First-principles data

Calculations on a two-dimensional structure of ordered In₀.₅Ga₀.₅S with WC (remark: doubtful) yield a hole effective mass (harmonic mean over directions) of 3.084 mₑ.
Calculations on IrNi3Si4 (Pm) (+2% biaxial strain in the (100) plane) with MACE-MPA-0 (machine-learned potential) yield an energy relative to the unstrained structure of 7.252 meV/atom and a ⟨σ∥⟩ (tension positive) of 4.452 GPa.
With Tersoff (force field), we obtain for ordered Ge₀.₇₅Si₀.₂₅ (C2/m) (remark: without LO-TO splitting) a highest optical phonon frequency at Γ of 496 cm-1.
With DFT-LDA, we obtain for S3 Sn1 Sr1 (R3m) (at a pressure of 3 GPa) a calculated E_gap of 0.34 eV.
With r2SCAN meta-GGA, we obtain for Hg2 Li4 Ni1 Sn1 (R3m) (-0.8% uniaxial deformation along [0001]) a mean lateral strain ε_lat of 0.142 %.
Calculations on AuAgAl (R3m) with DFT (PBEsol) yield a unit-cell edge length a of 2.966 Å, a c of 19.38 Å, a mass density of 11.19 g/cm^3, a mean nearest-neighbour (NN) spacing of 2.662 Å, a shortest Al–X distance (X in the first shell) of 2.641 Å and a longest Al bond length in the first coordination shell of 2.966 Å.
Calculations on Ge1 O6 Pb1 Ti2 (P4/mmm) with DFT (PBE) (remark: doubtful) yield an electron band mass of 0.62 mₑ.
Calculations on Ge1 N2 Zr1 (P6̄m2) with DFT (PBE) yield a lowest optical-branch frequency at the BZ center (negative for an imaginary mode) of -273.2 cm-1.